1. amorphous HfO2 with 6.7 OH per 100 Å² of surface, reaction [C2H5O]* + MoCl5 → Cl* + [C2H5O]MoCl4 at a full inhibitor layer of ethanol (bound by EtOH + OH* → C2H5O* + H2O; 5.9 per nm²), less one molecule per cell,, supercell area 1.19 nm², p_gas = 10 Pa: transition-state theory on rev-vdW-DF2//r2SCAN+rVV10 (remark: not checked against measurements; a structure isn't fully relaxed; from a constrained structure, not a true saddle; in the adsorbed product the ligand only bridges to the surface; its electronic state is in doubt; one patch of a glass that a learned potential made; the separated products may be too high; the top may be a constrained point on the way into the layer; with estimated vibrations) common logarithm of the net per-site reaction rate in s⁻¹ at 250 °C, competition from other reactions ignored -2.8, common logarithm of the net per-site reaction rate in s⁻¹ at 400 °C, competition from other reactions ignored -2.7, common logarithm of the net per-site reaction rate in s⁻¹ at 550 °C, competition from other reactions ignored -2.5
2. bare W(110) surface, reaction [S]* + ZrCl4 → Cl* + [S]ZrCl3* at a full inhibitor layer of butanethiol (bound by BuSH → C4H9* + S* + ½ H2; 2.7 per nm²), supercell area 1.48 nm², p_gas = 10 Pa: transition-state theory on optB88-vdW//r2SCAN+rVV10 (remark: not checked against measurements; no saddle was found; the product can fall back, so it assumes a further step that takes 1 s; the products lie above the transition state; with estimated vibrations) common logarithm of the net per-site reaction rate in s⁻¹ at 150 °C, competition from other reactions ignored -5.2, common logarithm of the net per-site reaction rate in s⁻¹ at 250 °C, competition from other reactions ignored -6.7, common logarithm of the net per-site reaction rate in s⁻¹ at 350 °C, competition from other reactions ignored -7.8
3. Cu2O(100) with 5.6×10¹⁴ cm⁻² bridging OH (copper native oxide model), reaction Ru(EtCp)2 → C14H17Ru* + H* (by C-H scission, and then H2O leaves to the gas; Ru(EtCp)2 = bis(ethylcyclopentadienyl)ruthenium) at a full inhibitor layer of aniline (bound by aniline + OH* → C6H6N* + H2O; 4.2 per nm²), less one molecule per cell,, supercell area 1.43 nm², p_gas = 10 Pa: transition-state theory on HSE06-D3(BJ)//r2SCAN+rVV10 (remark: not checked against measurements; an unconfirmed saddle; with estimated vibrations) common logarithm of the net per-site reaction rate in s⁻¹ at 150 °C, competition from other reactions ignored -14.4, common logarithm of the net per-site reaction rate in s⁻¹ at 250 °C, competition from other reactions ignored -11.2, common logarithm of the net per-site reaction rate in s⁻¹ at 350 °C, competition from other reactions ignored -8.9
4. clean TiN(100) surface, reaction Ru(EtCp)(dmpd) → Ru(dmpd)* + EtCp* (Ru(EtCp)(dmpd) = (2,4-dimethylpentadienyl)(ethylcyclopentadienyl)ruthenium) at a full inhibitor layer of butanal (bound by butanal → C4H7O* + ½ H2; 5.6 per nm²), supercell area 1.78 nm², p_gas = 10 Pa: transition-state theory on r2SCAN+rVV10 (remark: not checked against measurements; a surface atom is drawn up, over an unknown barrier; from a constrained structure, not a true saddle; the final products' energy is unknown; with estimated vibrations) common logarithm of the net per-site reaction rate in s⁻¹ at 150 °C, competition from other reactions ignored -73.2, common logarithm of the net per-site reaction rate in s⁻¹ at 250 °C, competition from other reactions ignored -59.5, common logarithm of the net per-site reaction rate in s⁻¹ at 350 °C, competition from other reactions ignored -50.1
5. amorphous WO3 with an OH density of 4.1 nm⁻², as a model of native W oxide, reaction O-H* + SiMe2(NMe2)2 → O-SiMe2(NMe2)* + HNMe2 (with further changes of bonds; SiMe2(NMe2)2 = bis(dimethylamino)dimethylsilane), supercell area 1.46 nm², p_gas = 10 Pa: transition-state theory on optB88-vdW//r2SCAN+rVV10 (remark: r2SCAN+rVV10 missed its lab check on sticking probabilities; a lower path may exist; one patch of a glass that a learned potential made; other bonds change too; the saddle may be that of another motion) common logarithm of the net per-site reaction rate in s⁻¹ at 150 °C, competition from other reactions ignored 4.3, common logarithm of the net per-site reaction rate in s⁻¹ at 250 °C, competition from other reactions ignored 4.3, common logarithm of the net per-site reaction rate in s⁻¹ at 350 °C, competition from other reactions ignored 4.2, common logarithm of the net per-site reaction rate in s⁻¹ at 450 °C, competition from other reactions ignored 4.2
6. amorphous SiO2 with 4.1 OH per 100 Å² of surface, reaction O-H* + HfCpCl3 → O-Hf(C5H5)Cl2* + HCl (HfCpCl3 = trichloro(cyclopentadienyl)hafnium) at a full inhibitor layer of (dimethylamino)trimethylsilane (bound by SiMe3(NMe2) + H* → SiC3H9* + C2H7N; 2.8 per nm²), supercell area 1.45 nm², p_gas = 10 Pa: transition-state theory on r2SCAN+rVV10 (remark: not checked against measurements; one patch of a glass that a learned potential made; the slab has a lower form; with estimated vibrations) common logarithm of the net per-site reaction rate in s⁻¹ at 150 °C, competition from other reactions ignored -20.8, common logarithm of the net per-site reaction rate in s⁻¹ at 250 °C, competition from other reactions ignored -17.4, common logarithm of the net per-site reaction rate in s⁻¹ at 350 °C, competition from other reactions ignored -15.0
7. amorphous TiO2 with 4.1 OH per 100 Å² of surface, reaction O-[C4H12NSi]* + HfCl4 → O-HfCl3* + [C4H12NSi]Cl* at a full inhibitor layer of bis(dimethylamino)dimethylsilane (bound by SiMe2(NMe2)2 + H* → SiC4H12N* + C2H7N; 2.0 per nm²), supercell area 1.46 nm², p_gas = 10 Pa: transition-state theory on optB88-vdW//r2SCAN+rVV10 (remark: not checked against measurements; one patch of a glass that a learned potential made; the product can fall back, so it assumes a further step that takes 1 s; with estimated vibrations) common logarithm of the net per-site reaction rate in s⁻¹ at 150 °C, competition from other reactions ignored -4.5, common logarithm of the net per-site reaction rate in s⁻¹ at 250 °C, competition from other reactions ignored -5.6, common logarithm of the net per-site reaction rate in s⁻¹ at 350 °C, competition from other reactions ignored -6.9
8. a-Si3N4 with 4.3 NH2/nm² and 4.3 NH/nm², reaction [C6H5S]* + HfCl4 → Cl* + [C6H5S]HfCl3 at a full inhibitor layer of benzenethiol (bound by PhSH + NH2* → C6H5S* + NH3; 3.4 per nm²), supercell area 1.16 nm², p_gas = 10 Pa: transition-state theory on HSE06-D3(BJ)//r2SCAN+rVV10 (remark: not checked against measurements; its edge-sharing tetrahedra may be unusually reactive; one patch of a glass that a learned potential made; the slab has a lower form; with estimated vibrations) common logarithm of the net per-site reaction rate in s⁻¹ at 150 °C, competition from other reactions ignored -21.1, common logarithm of the net per-site reaction rate in s⁻¹ at 250 °C, competition from other reactions ignored -17.5, common logarithm of the net per-site reaction rate in s⁻¹ at 350 °C, competition from other reactions ignored -14.9
9. amorphous Al2O3 with 7.2 OH per 100 Å² of surface, reaction O-[C5H15N2Si]* + MoO2Cl2 → O-MoO2Cl* + [C5H15N2Si]Cl at a full inhibitor layer of tris(dimethylamino)(methyl)silane (bound by SiMe(NMe2)3 + H* → SiC5H15N2* + C2H7N; 1.8 per nm²), less one molecule per cell,, supercell area 1.11 nm², p_gas = 10 Pa: transition-state theory on HSE06-D3(BJ)//r2SCAN+rVV10 (remark: not checked against measurements; an unconfirmed saddle; one patch of a glass that a learned potential made; the slab has a lower form; with estimated vibrations) common logarithm of the net per-site reaction rate in s⁻¹ at 250 °C, competition from other reactions ignored 1.9, common logarithm of the net per-site reaction rate in s⁻¹ at 400 °C, competition from other reactions ignored 2.0, common logarithm of the net per-site reaction rate in s⁻¹ at 550 °C, competition from other reactions ignored 1.5
10. Si(110), with one H on each top Si atom, reaction Si-H* + BCl3 → Si-Cl* + BHCl2, 1.25 nm² cell, gas at 10 Pa: transition-state theory on ωB97M-V//r2SCAN+rVV10 (remark: r2SCAN+rVV10 missed its lab check on sticking probabilities) common logarithm of the net per-site reaction rate in s⁻¹ at 150 °C, competition from other reactions ignored -9.8, common logarithm of the net per-site reaction rate in s⁻¹ at 250 °C, competition from other reactions ignored -7.9, common logarithm of the net per-site reaction rate in s⁻¹ at 350 °C, competition from other reactions ignored -6.5, common logarithm of the net per-site reaction rate in s⁻¹ at 450 °C, competition from other reactions ignored -5.6
11. bare Rh(111) surface, reaction BuSH → C4H9S* + H* (by C-H scission; BuSH = butanethiol), supercell area 0.99 nm², p_gas = 10 Pa: transition-state theory on optB88-vdW//r2SCAN+rVV10 (remark: r2SCAN+rVV10 missed its lab check on sticking probabilities; a lower path may exist; assumes that the H is carried off; its electronic state is in doubt; r2SCAN+rVV10's magnetism here may be an artefact; with estimated vibrations) common logarithm of the net per-site reaction rate in s⁻¹ at 150 °C, competition from other reactions ignored 4.4, common logarithm of the net per-site reaction rate in s⁻¹ at 250 °C, competition from other reactions ignored 4.4, common logarithm of the net per-site reaction rate in s⁻¹ at 350 °C, competition from other reactions ignored 4.3, common logarithm of the net per-site reaction rate in s⁻¹ at 450 °C, competition from other reactions ignored 4.3
12. bare Cu(100) surface, reaction aniline → C6H6N* + H* (by C-H scission), supercell area 1.01 nm², p_gas = 10 Pa: transition-state theory on optB88-vdW//r2SCAN+rVV10 (remark: r2SCAN+rVV10 missed its lab check on sticking probabilities; assumes that the H is carried off; with estimated vibrations) common logarithm of the net per-site reaction rate in s⁻¹ at 150 °C, competition from other reactions ignored -4.6, common logarithm of the net per-site reaction rate in s⁻¹ at 250 °C, competition from other reactions ignored -3.8, common logarithm of the net per-site reaction rate in s⁻¹ at 350 °C, competition from other reactions ignored -3.3, common logarithm of the net per-site reaction rate in s⁻¹ at 450 °C, competition from other reactions ignored -2.9
13. hydroxylated m-ZrO2(-111) with 4.5 bridging OH/nm², reaction O-H* + butanal → O-(butanal·H)*, supercell area 1.33 nm², p_gas = 10 Pa: transition-state theory on r2SCAN+rVV10 (remark: this method missed its lab check on sticking probabilities; includes a rearrangement of the surface; the product can fall back, so it assumes a further step that takes 1 s) common logarithm of the net per-site reaction rate in s⁻¹ at 150 °C, competition from other reactions ignored -8.6, common logarithm of the net per-site reaction rate in s⁻¹ at 250 °C, competition from other reactions ignored -9.7, common logarithm of the net per-site reaction rate in s⁻¹ at 350 °C, competition from other reactions ignored -10.5, common logarithm of the net per-site reaction rate in s⁻¹ at 450 °C, competition from other reactions ignored -11.1
14. bare Mo(110) surface, reaction [C5H14NSi]* + TaCl5 → Cl* + [C5H14NSi]TaCl4* at a full inhibitor layer of (dimethylamino)trimethylsilane (bound by SiMe3(NMe2) → SiC5H14N* + ½ H2; 2.0 per nm²), supercell area 1.54 nm², p_gas = 10 Pa: transition-state theory on rev-vdW-DF2//r2SCAN+rVV10 (remark: not checked against measurements; an upper limit; with estimated vibrations) common logarithm of the net per-site reaction rate in s⁻¹ at 250 °C, competition from other reactions ignored 4.1, common logarithm of the net per-site reaction rate in s⁻¹ at 400 °C, competition from other reactions ignored 4.0, common logarithm of the net per-site reaction rate in s⁻¹ at 550 °C, competition from other reactions ignored 1.7
15. amorphous Ta2O5 with 4.7 OH per 100 Å² of surface, reaction C3H9OSi* + H2 → C3H10OSi + H* at a full inhibitor layer of (dimethylamino)trimethylsilane (bound by SiMe3(NMe2) + H* → SiC3H9* + C2H7N; 3.9 per nm²), supercell area 1.27 nm², p_gas = 10 Pa: transition-state theory on HSE06-D3(BJ)//r2SCAN+rVV10 (remark: r2SCAN+rVV10 missed its lab check on layers' densities and losses; one patch of a glass that a learned potential made; the loss may only thin the layer; the slab has a lower form) common logarithm of the net per-site reaction rate in s⁻¹ at 150 °C, competition from other reactions ignored -16.3, common logarithm of the net per-site reaction rate in s⁻¹ at 250 °C, competition from other reactions ignored -12.3, common logarithm of the net per-site reaction rate in s⁻¹ at 350 °C, competition from other reactions ignored -9.9, common logarithm of the net per-site reaction rate in s⁻¹ at 450 °C, competition from other reactions ignored -8.2
16. bare Ru(0001), reaction Ta(NtBu)(NMe2)3 → Ta(NtBu)(NMe2)2* + NMe2* (Ta(NtBu)(NMe2)3 = (tert-butylimido)tris(dimethylamido)tantalum) at a full inhibitor layer of aniline (bound by aniline → C6H6N* + ½ H2; 1.9 per nm²), 1.57 nm² cell, gas at 10 Pa: transition-state theory on r2SCAN+rVV10 (remark: not checked against measurements; from a constrained structure, not a true saddle; the product can fall back, so it assumes a further step that takes 1 s; with estimated vibrations) common logarithm of the net per-site reaction rate in s⁻¹ at 150 °C, competition from other reactions ignored -8.1, common logarithm of the net per-site reaction rate in s⁻¹ at 250 °C, competition from other reactions ignored -9.3, common logarithm of the net per-site reaction rate in s⁻¹ at 350 °C, competition from other reactions ignored -10.8